Relaxed structures from a DFT study of gaseous SbCl3(OMe2); name: trichloro(dimethyl ether)antimony

They can include metastable forms and fragments. An ion may have rearranged or come apart. Learned potentials proposed many of the starting structures.

The neutral form of SbCl3(OMe2) (2 C, 3 Cl, 6 H, 1 O and 1 Sb atoms, singlet), relaxed in ωB97X-D3(BJ):
13
pbc="F F F"
Sb -1.936 -0.844 0.716
Cl -0.093 -1.497 1.993
Cl -3.504 -1.828 2.164
Cl -2.191 1.29 1.608
C 0.927 1.267 -0.014
O 0.031 0.356 -0.639
C 0.707 -0.621 -1.413
H 1.516 1.805 -0.777
H 0.322 1.982 0.557
H 1.609 0.734 0.671
H 1.265 -0.144 -2.237
H -0.054 -1.291 -1.84
H 1.402 -1.209 -0.789

The cation of SbCl3(OMe2) (2 C, 3 Cl, 6 H, 1 O and 1 Sb atoms, charge +1, doublet), relaxed in ωB97X-D3(BJ):
13
pbc="F F F"
Sb -1.561 -0.641 0.914
Cl 0.006 -1.145 2.469
Cl -3.33 -2.011 1.49
Cl -2.285 1.412 1.514
C 0.958 1.201 0.05
O -0.002 0.25 -0.483
C 0.573 -0.679 -1.437
H 1.335 1.803 -0.79
H 0.423 1.845 0.757
H 1.778 0.665 0.55
H 0.984 -0.1 -2.276
H -0.24 -1.323 -1.8
H 1.362 -1.277 -0.956

The anion of SbCl3(OMe2) (2 C, 3 Cl, 6 H, 1 O and 1 Sb atoms, charge -1, doublet), relaxed in ωB97X-D3(BJ):
13
pbc="F F F"
Sb -2.371 -0.411 1.233
Cl -0.803 0.595 2.698
Cl -1.404 -2.719 1.835
Cl -3.036 1.931 0.396
C 0.511 1.123 -1.067
O 1.546 0.161 -1.149
C 1.264 -0.977 -0.355
H 0.355 1.471 -0.03
H 0.802 1.978 -1.696
H -0.451 0.719 -1.434
H 1.133 -0.712 0.71
H 2.112 -1.67 -0.454
H 0.342 -1.489 -0.688

The neutral form of SbCl2(OMe2) (2 C, 2 Cl, 6 H, 1 O and 1 Sb atoms, doublet), relaxed in ωB97X-D3(BJ):
12
pbc="F F F"
Sb -1.727 1.032 -1.394
Cl -3.232 1.301 -3.185
Cl -0.956 -1.067 -2.088
C -0.195 -0.657 1.367
O 0.127 0.481 0.585
C 1.457 0.436 0.098
H -1.233 -0.551 1.685
H -0.087 -1.575 0.779
H 0.451 -0.71 2.251
H 1.616 1.335 -0.498
H 2.171 0.423 0.93
H 1.61 -0.448 -0.53

The cation of SbCl2(OMe2) (2 C, 2 Cl, 6 H, 1 O and 1 Sb atoms, charge +1, singlet), relaxed in ωB97X-D3(BJ):
12
pbc="F F F"
Sb -1.581 -0.897 -1.204
Cl -0.95 0.232 -3.075
Cl -0.047 -2.582 -1.296
C -0.56 0.193 1.474
O -0.313 0.292 0.041
C 1.095 0.513 -0.283
H -1.635 0.077 1.614
H -0.019 -0.664 1.878
H -0.227 1.121 1.935
H 1.17 0.577 -1.365
H 1.386 1.457 0.176
H 1.682 -0.319 0.103

The anion of SbCl2(OMe2) (2 C, 2 Cl, 6 H, 1 O and 1 Sb atoms, charge -1, singlet), relaxed in ωB97X-D3(BJ):
12
pbc="F F F"
Sb -2.351 0.425 -2.447
Cl -1.715 -1.794 -1.665
Cl -2.597 1.414 -0.233
C 0.367 -0.502 1.47
O 1.515 0.031 0.84
C 1.202 0.496 -0.464
H 0.671 -0.849 2.461
H -0.42 0.255 1.566
H -0.049 -1.34 0.896
H 2.123 0.893 -0.896
H 0.816 -0.313 -1.095
H 0.439 1.283 -0.434
